Crystal & Symmetry & System & Theory & Atomic volume [Å³ per atom] \\
\hline
FeCo5Ga4 & P4/mmm, tetragonal & +1.6% biaxial strain in the (100) plane & SevenNet-0 (machine-learned potential) & 12 \\
CaPt2GaPb & P4/nmm, tetragonal & -2.4% biaxial strain in the (001) plane & PET-MAD-S 1.6 (machine-learned potential) & 21 \\